Calculated properties

Task: estimate the DFT-LDA result for a (001)-oriented CuAuSn surface (I4/mmm) (6.5 Å thin film) (remark: doubtful: it includes the strain energy of another functional's geometry).
Answer: surface energy 0.8 J/m²

Q: What does DFT (PBEsol) give for B substituting for C (site 1 of 2) in Si3CGe2 (Cm) (1 in 6)?
A: The substitution energy is -1.0 eV.

Q: What does DFT (PBEsol) give for a (100)-oriented TiGeSb surface (P4/nmm) (3.7 Å thin film)?
A: The work function is 4.4 eV.

Q: What does DFT (PBEsol) give for AlB2-type NbB₂ (P6/mmm) (ε_biaxial = +1.2%, strain plane (0001))?
A: The lattice constant a is 3.133 Å and the lattice constant c is 3.255 Å.
In the lab, unstrained NbB2 (AlB2 type (C32), P6/mmm) shows a = 3.089, c = 3.303 Å (ideal composition, X-ray diffraction).

Task: estimate the r²SCAN+rVV10 result for W₆C₅ (C2/m).
Answer: density of states within about 0.4 eV of the Fermi level 0.322 states/eV per atom

Q: What does DFT (PBEsol) give for a (110)-oriented Heusler MnCo₂Si surface (5.9 Å thin film)?
A: The mean distance to the nearest neighbour is 2.350 Å, the distance between the film's outermost nuclei is 4.144 Å and the shortest distance between two atoms is 2.280 Å.

Q: What does r2SCAN meta-GGA give for P substituting for Ge (next to 3 Ge and 1 Si) in GeSi3 (P21/m) (12.5% P)?
A: The lattice constant a is 6.729 Å, the lattice constant b is 3.854 Å, the lattice constant c is 12.69 Å, the mean distance from the doped site to its 4 nearest neighbours is 2.383 Å and the change in volume per atom is -0.647 %.

Task: estimate the PET-OMat-S+D3(BJ) (machine-learned potential) result for an In-for-Sn substitution (In_Sn) in HfSnS₄ (P-3m1) (site fraction 1/4).
Answer: substitution energy 0.7 eV

Q: What does GFN1-xTB (tight binding) give for B₆N₃SbP₂ (P31m)?
A: The volume is 10 Å³ per atom.

Task: estimate the DFT (PBEsol) result for a (11-20)-oriented Sn₂SiGe₃ surface (P3m1) (4.2 Å thick hydrogen-passivated film).
Answer: distance between the film's outermost nuclei other than H 2.234 Å and shortest distance between two atoms other than H 2.392 Å

Q: What does DFT-LDA give for a neutral Nb monovacancy (V_Nb) in NbS₂ (P6₃/mmc) (24-atom supercell, S-rich conditions) (remark: doubtful: it includes the strain energy of another functional's geometry)?
A: The defect formation energy is 2.3 eV.

Q: What does GW (G₀W₀@PBE) give for GaAl3PSbAs2 (Pm)?
A: The computed band gap is 1.3 eV.

Task: estimate the DFT (PBE) result for Zn₆SeSTe₄ (C222).
Answer: density 5.232 g/cm³, mean distance to the nearest neighbour 2.547 Å, lattice constant a 5.999 Å, lattice constant b 17.88 Å, lattice constant c 6.000 Å and mean distance from S to its 4 nearest neighbours 2.429 Å

Task: estimate the DFT (PBE) result for a (11-20)-oriented TaNbN₂ surface (P-6m2) (8.9 Å thin film).
Answer: work function 4.0 eV

Task: estimate the r2SCAN meta-GGA result for a (11-20)-oriented NaYbS₂ surface (R-3m) (5.8 Å thin film) (remark: 4f levels left out).
Answer: ionization potential 4.8 eV

Task: estimate the optB88-vdW result for a neutral Lu monovacancy (V_Lu) in Li₂LuIn (Fm-3m) (simulation box of 32 atoms).
Answer: density of states within about 0.4 eV of the Fermi level 0.337 states/eV per atom

Q: What does PET-OMat-S (machine-learned potential) give for Hf₄ZrTi₂IrSi₈ (Pm)?
A: The energy of formation is -0.7 eV per atom.

Task: estimate the PBEsol+D3(BJ) result for a 2D form of BiBr₃ (C2/m) (2-layer-thick film) (remark: doubtful).
Answer: hole mass (harmonic mean over directions) 3.958 m_e

Q: What does PET-OMat-S (machine-learned potential) give for LaAlRu (Imma) (remark: doubtful: the cell and its end members may not have kept one structure)?
A: The energy of mixing from LaRu2 and LaAl2 in the Fd-3m structure is -129.6 meV/atom.

Task: estimate the PBE+D3 result for a neutral native P interstitial (Pᵢ) in wurtzite BP (P6₃mc) (36-atom supercell, B-rich conditions) (remark: doubtful: it includes the strain energy of another functional's geometry).
Answer: defect formation energy 8.4 eV

Task: estimate the r²SCAN+rVV10 result for a Zr-for-Y substitution (Zr_Y) in M-YTaO₄ (C2/c) (site fraction 1/4).
Answer: net spin moment of the cell 1 μB

Q: What does DFT (PBEsol) give for a (11-20)-oriented film of CoCu (thickness: approx. 7 Å)?
A: The work function is 4.5 eV.

Task: estimate the DFT (PBEsol) result for Cs2BrCl (P4/mmm).
Answer: density 4.379 g/cm³, mean distance to the nearest neighbour 3.607 Å, mean distance from Br to its 8 nearest neighbours 3.607 Å and mean distance from Cl to its 8 nearest neighbours 3.607 Å

Task: estimate the r²SCAN+D3(BJ) result for Hf₂SSe₃ (Pm).
Answer: volume 24 Å³ per atom